Calculated properties

Crystal	Space group	Case	Functional	Remark	Result
ordered Hf0.5Zr0.5O2	Pc, No. 7	C_O–Si_Hf, polar orthorhombic phase, Hf and Zr in alternate (001) planes, charge +1, spin 1/2, on the O site with 2 Hf and 1 Zr at a mean 2.11 Å, about C1 symmetry, nucleus: Zr with 7 O at 2.02 to 2.87 Å and 1 C at 2.45 Å, 2.45 Å from the atom with the most spin	PBEsol on HSE06 geometries	the sign means little, as η is near 1	e²qQ/h (⁹¹Zr) 30.8 MHz
substitutional rhodium on an titanium site in a-TiN	-	mean over sites	PBEsol on r2SCAN geometries	not checked against measurements; a learned potential made the glass; only 2 sites gave a value; sites were chosen for an easy hop of the host's atom	binding energy to a neighboring Ti vacancy (positive = attractive) -0.31 eV; activation energy of the vacancy hop relative to that of Ti itself (difference in barriers minus vacancy binding) -0.74 eV
clean Mo(110) surface	-	surface Mo atom (bonded to 10 Mo, and to I of the adsorbate; level with the adsorbate-free surface's top heavy atom; one of 6 alike) beside intact adsorbed TiI4, coverage 0.89 per nm²	r2SCAN on r2SCAN+rVV10 geometries	partly dissociated, with a bond stretched by over 18%; at best metastable, as a reacted form is lower	ground-state partial charge on Mo from Bader analysis 0.04 e; atoms-in-molecules (AIM) charge on Mo with the core vacancy present and its charge counted -0.39 e; highest minus lowest initial-state Mo 3d5/2 core-level shift (CLS) among like atoms 0.08 eV
wurtzite gallium mononitride	P6_3mc, No. 186	Mn_Ga–O_N, charge 0, spin 5/2, about Cs symmetry	HSE06	-	net spin magnetization summed over all Ga sites 0.10 electrons; net spin magnetization summed over all Mn sites 4.59 electrons; net spin magnetization summed over all N sites 0.25 electrons; net spin magnetization summed over all O sites 0.07 electrons
non-crystalline LaAlO3	-	reaction Al-O + H2 → Al-H + H-O of one molecule with one Al-O bond, at one 1.81 Å bond picked as typical, with the attacked Al bonded to 5 O, and the leaving O to 2 Al and 1 La at angles of 114° and 125° to the bond, with the molecule beside it, before it reacts	r2SCAN+rVV10	a learned potential made the glass; other bonds change too	internuclear distance r between the attacked aluminum and the leaving oxygen 1.81 angstrom; r(Al_attacked–H_mol) for the molecule's attacking atom 2.23 angstrom; d(H_attacking–H_transferred) 0.76 angstrom; distance between the leaving O and the transferred H 3.06 angstrom
amorphous In-Ga-Zn oxide (In:Ga:Zn = 1:3:2)	-	O atom (bonded to 1 Ga and 3 Zn; 3.10 Å from the defect) at an O vacancy (charge 0; the missing O was bonded to 2 In and 2 Zn; nearest metals Zn at 1.4 Å, In at 1.8 Å, Zn at 2.3 Å, In at 3.1 Å and Zn at 3.2 Å)	HSE06 on r2SCAN geometries	such values missed their lab check; a learned potential made the glass; the sign means little, as η is near 1	C_Q (e²qQ/h) of ¹⁷O 2.27 MHz
TaB2 (tantalum diboride)	P6/mmm, No. 191	F_i, most stable site, F next to 1 B, F taken from HF with release of H2	PBEsol on rescaled r2SCAN geometries	not checked against measurements; the real crystal is probably full of vacancies, unlike this ideal one	heat of solution without zero-point correction 6.32 eV; ΔE_sol (with r2SCAN ZPE correction) 6.29 eV
the gas-phase dissociative ionization e⁻ + CrCp(CO)2(NO) → CrCp(CO)(NO) + CO⁺ + 2 e⁻	-	-	B2GP-PLYP-D3(BJ)//ωB97X-D3(BJ)	not checked against measurements; the double hybrid and the other functionals disagree	reaction threshold energy from thermochemistry at 0 K 17.86 eV